Calculated properties

Crystal & Space group & Functional & Result \\
\hline
BaGe$_4$O$_9$ (barium tetragermanate) & P321, #150 & r2SCAN & net spin moment 0.0 μB/atom \\
Zn$_2$SiO$_4$ (zinc silicate) & R-3, #148 & the study of doping limits (r2SCAN, against HSE06's band edges) & n-type doping limit below the conduction band minimum -0.47 eV; p-type doping limit relative to the valence band maximum 1.03 eV \\
NaHfTi$_2$N$_4$ & P3m1, #156 & r2SCAN & enthalpy of formation -1.6 eV per atom \\
In$_6$AlAs$_7$ & Cm, #8 & HSE06 & calculated VBM–CBM gap 0.7 eV \\